We ran rigid-ion Morse (force field) on BaSrTi2O6 (space group P4/mmm) (-0.5% uniaxial strain along [001]) and found that its strain energy E$_{s}$ is 0.153 meV/atom and its uniaxial stress (tension positive) is -0.771 GPa.
When Mg$_{4}$MnO$_{5}$ (space group R$\bar{3}$m, No. 166) (uniaxially strained by -1.6% along [0001]) is calculated with rigid-ion Morse (force field), the strain energy E$_{s}$ is 1.933 meV/atom and the uniaxial stress (tension positive) is -3.888 GPa.
We ran PET-OMat-S (machine-learned potential) on Co$_{6}$HfZr$_{2}$Si$_{6}$ (space group C2/m, No. 12) (+1.5% [100] uniaxial strain, lateral dimensions fixed) and found that its strain energy E$_{s}$ is 2.783 meV/atom and its uniaxial stress (tension positive) is 4.307 GPa.
When an ultrathin sheet of MoSSe (+2% in-plane biaxial strain) is calculated with GFN1-xTB (tight binding), the strain energy E$_{s}$ is 7.821 meV/atom and the mean in-plane 2D stress (positive = tensile) is 1.903 N/m.
We ran PBE on In$_{6}$AlGaS$_{8}$ (space group Amm2, No. 38) (ε$_{biax}$ = +1.2% in the (010) plane) and found that its strain energy E$_{s}$ is 1.141 meV/atom and its mean in-plane stress (negative in compression) is 0.575 GPa.
When Ba$_{2}$HfPbO$_{6}$ (space group P4/mmm, No. 123) (ε$_{biax}$ = -0.75% in the (001) plane) is calculated with PET-OMAD-S (machine-learned potential), the strain energy E$_{s}$ is 1.624 meV/atom and the mean in-plane stress (negative in compression) is -2.349 GPa.
When Na2BaMgPNO8 (space group P3) (+3.6% uniaxial strain along [11-20], other dimensions held) is calculated with PBE, the strain energy E$_{s}$ is 5.743 meV/atom and the uniaxial stress (tension positive) is 4.368 GPa.
When SnSi$_{7}$ (space group Cm, No. 8) (+4.5% [100] uniaxial strain, lateral dimensions fixed) is calculated with r2SCAN (remark: doubtful), the strain energy E$_{s}$ is 22.65 meV/atom.